distorted cubic TaN(100) without adsorbates, surface Ta atom (bonded to 5 N, and to N of the adsorbate; 0.6 Å below the adsorbate-free surface's top heavy atom; one of 2 alike) beside intact adsorbed SiH2(NEt2)2, adsorbate coverage of 0.65 per nm² by PBEsol ΔSCF on r²SCAN+rVV10 geometries (remark: its lab check passed, but had no case like this; the thin slab distorts; the surface is metastable, as it has a lower form; the slab is probably too thin, so it may be 0.4 eV off; its calibration, in a metal, may not carry over) → Ta 4f7/2 binding energy (referenced to the Fermi level, calibrated to one measured line) 23.67 eV
Ta(110) (clean surface), surface Ta atom (bonded to 10 Ta, and to 2 C and 2 O of the adsorbate; level with the adsorbate-free surface's top heavy atom) beside the adsorbed product of the step Mo(CO)6 → Mo(CO)5* + CO*, adsorbate coverage of 0.81 per nm² by r²SCAN ΔSCF on r²SCAN+rVV10 geometries (remark: its lab check passed, but had no case like this; the product may have lower forms) → Ta 4f7/2 binding energy (referenced to the Fermi level, calibrated to one measured line) 22.39 eV, Ta 4f7/2 core-level shift with respect to the substrate line 0.82 eV, Ta 4f7/2 initial-state shift vs. the substrate line 0.76 eV, final-state term of ΔE$_{B}$(Ta 4f7/2) relative to the substrate peak 0.06 eV